DFT results

According to rev-vdW-DF2, the reaction ZrF4* + SiCl3* → ZrF3* + SiCl3F* on Si-terminated ZrSi2(021) (axes c < a < b) (remark: further bonds break past the saddle) has a Zr-F separation at the saddle point for the dissociating bond of 3.20 angstrom, a r(F···Si) of the newly forming bond in the transition structure of 2.09 angstrom, an imaginary frequency of the transition state (magnitude, rigid slab) of 224 cm⁻¹, a transition-state net Bader charge of the adsorbate of -1.15 e and a change in forward activation energy on including zero-point energy of -0.04 eV.